We ran HSE06 on LaO4Pd in P-1 (remark: doubtful: the run may have ended in a false, metastable or unconverged electronic or spin state) and found that its lowest optical phonon at the zone centre (negative if imaginary) is 21.74 cm⁻¹.